Computed values

Within ωB97M-V//r2SCAN+rVV10, CF on am-SiO₂ with a surface OH concentration of 4.1×10¹⁴ cm⁻² (coverage 0.69 per nm², reacted: split into CO (with O from the surface, on Si) and F (on Si), 1 C-F bond opened) (remark: the same calculation in r2SCAN+rVV10 missed its lab check; one small patch, and a learned potential made the glass; the surface is metastable, as it has a lower form; other products may be lower) is found to have a reactive adsorption energy from the gas (negative if exothermic) of -2.23 eV. Within LAK on r2SCAN geometries, an O atom (bonded to 1 In, 1 Ga and 1 Zn; 3.70 Å from the defect) at an O vacancy holding one H (charge -1; as H on metal; the missing O was bonded to 4 In; nearest metals In at 1.9 Å, In at 2.0 Å, In at 2.3 Å, In at 2.3 Å and Ga at 3.5 Å) in In-Ga-Zn oxide (amorphous, 3:1:2 metal atomic ratio) (remark: such values missed their lab check; a learned potential made the glass; metals trap two of the electrons, and in HSE06 such forms are almost never as stable as charge +1) is found to have a quadrupole coupling C_Q of ¹⁷O of 3.60 MHz. Within HSE06 on r2SCAN geometries, a Ga atom (bonded to 4 O; 2.73 Å from the defect) at an O vacancy (charge +2; the missing O was bonded to 1 In, 1 Ga and 2 Zn; nearest metals Zn at 1.6 Å, In at 2.3 Å, Zn at 2.3 Å, Ga at 2.7 Å and In at 3.4 Å) in melt-quenched amorphous InGaZnO₄ (quench rate 270 K/ps) (remark: such values missed their lab check; a learned potential made the glass) is found to have a quadrupole coupling C_Q of ⁷¹Ga of -22.2 MHz. Mo on Ti's site in Ti5Si3 (space group P63/mcm) (the lowest of the inequivalent sites) was studied in r2SCAN meta-GGA (remark: not checked against measurements), where its solution energy (against bulk Mo and bulk Ti) equals 0.14 eV. Within HISS, a carbon substitutional on oxygen in monoclinic HfO₂ (on the O site with 4 Hf neighbours at a mean 2.20 Å, net spin 1 μB at charge -1 and 0 μB at charge -2) (remark: one charge is never the lowest (negative U); the host also self-traps holes; such values missed their lab check) is found to have a vertical emission energy if radiative (hole capture at charge -2) of 2.64 eV and a vertical photoionization energy (hole release from charge -1) of 4.73 eV. interstitial O at the Σ11 (113)[1-10] symmetric tilt grain boundary in L12 Al3Sc (one solute atom per 1.11 nm²) was studied in r2SCAN meta-GGA (remark: not checked against measurements), where its segregation energy from an interstitial site in bulk Al3Sc (negative if bound) (most stable site) equals -1.13 eV. The reaction [S]* + SiH3(NiPr2) → NiPr2* + [S]SiH3 (SiH3(NiPr2) = (diisopropylamino)silane) at a full inhibitor layer of butanethiol (bound by BuSH → C4H9* + S* + ½ H2; 2.7 per nm²) on bare W(110) (1.48 nm² cell) was studied in rev-vdW-DF2//r2SCAN+rVV10 (remark: not checked against measurements; from a constrained structure, not a true saddle), where its transition-state energy (relative to the separated reactants) equals 2.97 eV and its activation barrier (from the adsorbed state) equals 4.15 eV. Cu (space group Fm-3m) (in uniaxial strain normal to (110), lateral lattice held) was studied in r2SCAN meta-GGA (remark: past the first instability in r2SCAN), where its strain energy (at 51% tensile strain) equals 687.0 meV/atom, its strain energy (at 54% tensile strain) equals 734.0 meV/atom, its strain energy (at 57% tensile strain) equals 781.5 meV/atom, its strain energy (at 60% tensile strain) equals 828.7 meV/atom and its strain energy (at 63% tensile strain) equals 875.5 meV/atom. A surface F atom (bonded to 2 Zr; 0.6 Å below the surface's top heavy atom; one of 4 alike) of fluorinated monoclinic ZrO2(001), with 7.5 bridging F per nm² was studied in r2SCAN ΔSCF on r2SCAN+rVV10 geometries (remark: its lab check passed, but had no case like this), where its core-level F 1s binding energy (from the vacuum level, calibrated to one measured line) equals 691.13 eV. Pd2Si (space group P-62m) was studied in RPBE + Boltzmann transport (remark: the same calculation in r2SCAN missed its lab check; the phonons aren't converged), where its phonon-limited resistivity at 373 K (along a) equals 34.6 μΩ cm, its phonon-limited resistivity at 373 K (along c) equals 25.3 μΩ cm and its phonon-limited resistivity at 373 K (averaged over directions) equals 30.8 μΩ cm. H2 adsorbed on Ru(0001) precovered with 1.9 acac per nm² (1.59 nm² cell, acac: acetylacetonate) was studied in optB88-vdW//rev-vdW-DF2 (remark: the same calculation in rev-vdW-DF2 missed its lab check on clean surfaces; an adsorbed state may be short-lived), where its adsorption energy (negative if bound) equals -0.41 eV. The reaction N-H* + Ru(EtCp)(dmpd) → N-Ru(dmpd)* + EtCpH (Ru(EtCp)(dmpd) = (2,4-dimethylpentadienyl)(ethylcyclopentadienyl)ruthenium) at a full inhibitor layer of acetic acid (bound by AcOH + NH2* → C2H3O2* + NH3; 4.3 per nm²), less one molecule per cell, on amorphous Si₃N₄ with surface densities of 4.3 NH₂ and 4.3 NH per nm² (1.16 nm² cell) was studied in HSE06-D3(BJ)//r2SCAN+rVV10 (remark: not checked against measurements; a spectator ligand has slipped on or left its metal; its edge-sharing tetrahedra may be unusually reactive; one patch of a glass that a learned potential made; the slab has a lower form), where its transition-state energy (relative to the separated reactants) equals 2.24 eV, its activation barrier (from the adsorbed state) equals 3.31 eV, its shift of the transition-state energy by the inhibitor (inhibited less uninhibited surface, each at its best site) equals 1.05 eV and its reaction energy (from the separated reactants to the adsorbed products) equals 1.94 eV.